DFT results

PBE gives As3 Ba1 Sr2 V1 [Cmce] a cell parameter a of 19.46 Å, a b-axis length of 6.770 Å and a length of lattice vector c of 12.97 Å.
PET-OMat-S (machine-learned potential) gives rutile TiO2 [P42/mnm] (-0.75% biaxial strain in the (001) plane) a wavenumber of the lowest-lying optical phonon at the Brillouin zone centre (negative if imaginary) of -114.8 1/cm.
PBE predicts that orthorhombic PtSi [Pnma] (+1% biaxial strain in the (100) plane) has a calculated energy gap of 0.00 eV. When unstrained PtSi (B31, Pnma) is measured, the band gap is 0 eV (a metal, no gap).
PET-OMAD-S+D3(BJ) (machine-learned potential) gives In1 N6 Sc4 Y1 [Cm] an atomic volume of 11.6 Å³ per atom.